Calculated properties

formula	symmetry	case	method	remark	substitution energy E_sub [eV]
tetragonal Co1 Ge2 Hf1	P4/nmm	W_Hf, 1 in every 8 substituted	r2SCAN+SOC	-	2.62
BaTiPt	P4/nmm	Au substituting for Pt, 1 in 8	PBEsol	-	0.95
wadsleyite (dimagnesium silicate)	-	In_Mg (site 1 of 3), 1 in every 8 substituted	MS-PBEl	doubtful: it includes the strain energy of another functional's geometry	6.00
tetragonal Pd5 Ti3	P4/mmm	Y_Pd (next to 5 Pd and 5 Ti), 1 in every 20 substituted	r2SCAN	-	1.49